DFT results

We ran DFT-PBEsol on luzonite-type In<sub>0.25</sub>Ga<sub>0.75</sub>P (space group No. 215) and found that its energy of mixing from GaP and InP in the F-43m structure is 21.04 meV/atom.